WNb₂Ge₆ (space group C222, #21) by mBEEF → E_form -0.22 eV per atom
Sn₄Se₃SC₄N₄F₄ (space group Pm, #6) by r2SCAN+rVV10 → E_form -0.62 eV per atom
NbHfS₂Te₂ (space group P2/m, #10), two-dimensional structure, 1 layer by HSE06+D3(BJ) (remark: doubtful: it includes the strain energy of another functional's geometry) → E_form -0.93 eV per atom
V₃C₂ (space group Cmcm, #63) by vdW-DF3-opt1 (remark: doubtful: it includes the strain energy of another functional's geometry) → E_form -0.61 eV per atom